Crystal; Case; Theory; Remark; Stable charge state with the Fermi level at the VBM of monoclinic HfO2 [e]; Stable q for E_F = CBM of monoclinic HfO2 [e]
an O vacancy with added NH near the interface of monoclinic HfO2(001) on amorphous SiO2; 0.2 Å into the monoclinic HfO2 from interface 1; r2SCAN; "one site in one model; shallow levels aren't counted"; 1; 0.00